Computed values

With HSE06 hybrid DFT, we obtain for a neutral Ge-on-Sn antisite (next to 3 S and 3 Se) in a sheet of Sn2GeS2Se4 (27-atom cell) (remark: doubtful) an electron affinity of 5.1 eV.